First-principles data

r2SCAN meta-GGA predicts that Si (space group Fd-3m) (under a constant hydrostatic pressure of 8 GPa, in shear on (111) along [11-2], other stresses relaxed, stress and strain counted from the hydrostatic state) has a shortest Si-Si distance (among the unstrained crystal's neighbours, at the highest stress) of 2.29 Å and a longest Si-Si distance (among the unstrained crystal's neighbours, at the highest stress) of 2.34 Å.